{"formula": "reaction 2 Ni(tmeda)Cl2(g) + SiH4(g) → Ni2Si(s) + 2 tmeda(g) + 4 HCl(g)", "case": "tmeda: tetramethylethylenediamine", "xc": "ωB97M(2) with measured sublimation enthalpies and rev-vdW-DF2's formation energy of the solid", "remark": "the same calculation in ωB97M-V missed its lab check", "reaction enthalpy at 298 K [eV]": 1.09}
{"formula": "reaction Ti(N(CH3)2)3Cp(g) + 2 SiCl4(g) + 5 H2(g) → TiSi2(s) + 3 CH3NCH2(g) + 5/2 C2H4(g) + 8 HCl(g)", "xc": "ωB97M-V with measured sublimation enthalpies and rev-vdW-DF2's formation energy of the solid", "remark": "this method missed its lab check", "reaction enthalpy at 298 K [eV]": 9.18}
{"formula": "overall reaction Mo(PF3)6(g) + 9 N2H4(g) → Mo(s) + 9 N2(g) + 6 PH3(g) + 18 HF(g)", "xc": "ωB97M-V with measured sublimation enthalpies", "remark": "this method missed its lab check", "reaction enthalpy at 298 K [eV]": 4.44}
{"formula": "reaction Rh(acac)3(g) + 15/2 H2(g) → Rh(s) + 6 CO(g) + 9 CH4(g)", "case": "acac: acetylacetonate", "xc": "ωB97M(2) with measured sublimation enthalpies", "remark": "the same calculation in ωB97M-V missed its lab check", "reaction enthalpy at 298 K [eV]": -2.73}
{"formula": "reaction Co(acac)2(g) + 2 SiH3CH3(g) → CoSi2(s) + 2 C2H4(g) + 2 C2H2(g) + 4 CO(g) + 7 H2(g)", "case": "acac: acetylacetonate", "xc": "ωB97M(2) with measured sublimation enthalpies and rev-vdW-DF2's formation energy of the solid", "remark": "the same calculation in ωB97M-V missed its lab check", "reaction enthalpy at 298 K [eV]": 8.90}
{"formula": "reaction Ru(tmm)(CO)3(g) + 2 O3(g) → Ru(s) + 2 CO2(g) + 5 CO(g) + 3 H2(g)", "case": "tmm: trimethylenemethane", "xc": "ωB97M(2) with measured sublimation enthalpies", "remark": "the same calculation in ωB97M-V missed its lab check", "reaction enthalpy at 298 K [eV]": -12.89}
{"formula": "reaction Rh(CH2CHCH2)3(g) + Al(C2H5)3(g) → RhAl(s) + 5/2 CH3CHCH2(g) + 15/4 C2H4(g)", "xc": "ωB97M-V with measured sublimation enthalpies and rev-vdW-DF2's formation energy of the solid", "remark": "this method missed its lab check", "reaction enthalpy at 298 K [eV]": -1.82}
{"formula": "reaction Ir(MeCp)(chd)(g) + 12 NH3(g) → Ir(s) + 12 HCN(g) + 39/2 H2(g)", "case": "chd: 1,3-cyclohexadiene", "xc": "ωB97M(2) with measured sublimation enthalpies", "remark": "the same calculation in ωB97M-V missed its lab check", "reaction enthalpy at 298 K [eV]": 21.21}
{"formula": "reaction TaBr5(g) + 3/2 Si3H8(g) → TaSi2(s) + 5/2 SiBr2(g) + 6 H2(g)", "xc": "ωB97M-V with measured sublimation enthalpies and rev-vdW-DF2's formation energy of the solid", "remark": "this method missed its lab check", "reaction enthalpy at 298 K [eV]": 0.62}
{"formula": "reaction MoH2Cp2(g) + 2 SiH3CH3(g) → MoSi2(s) + 6 C2H2(g) + 6 H2(g)", "xc": "CCSD(T) with measured sublimation enthalpies and rev-vdW-DF2's formation energy of the solid", "reaction enthalpy at 298 K [eV]": 10.64}
{"formula": "reaction 2 Rh(acac)(CO)2(g) + 5 Al(CH3)3(g) → Rh2Al5(s) + 2 CH3CCC(CH3)O(g) + 13/2 C2H2(g) + 6 CO(g) + 17 H2(g)", "case": "acac: acetylacetonate", "xc": "CCSD(T) with measured sublimation enthalpies and rev-vdW-DF2's formation energy of the solid", "reaction enthalpy at 298 K [eV]": 20.47}
{"formula": "conversion of Ni(CH2CHCH2)2(g) + Si2H6(g) into NiSi2(s) + 2 CH3CHCH2(g) + 2 H2(g)", "xc": "ωB97M-V with measured sublimation enthalpies and rev-vdW-DF2's formation energy of the solid", "remark": "this method missed its lab check", "reaction enthalpy at 298 K [eV]": -3.84}